First-principles data

Task: estimate the SOGGA result for a (010)-oriented surface of VTiO4 (space group Imm2, #44) (thickness t = 5.6 Å).
Answer: net magnetic moment 0.1 μB/atom